| Compound | Symmetry | Case | Functional | Remark | Core-level Cu 2p binding-energy shift (relative to Cu on Ga's site at charge -2) [eV] |
|---|---|---|---|---|---|
| zinc-blende GaAs | F-43m | Cu on Ga's site next to interstitial Li, charge -1, atom: Cu with 4 As at 2.32 to 2.42 Å and 1 Li at 2.38 Å, part of the defect | PBEsol ΔSCF on r2SCAN geometries | such values missed their lab check, which had only other elements; one k-point can split like atoms by about 0.3 eV | 0.44 |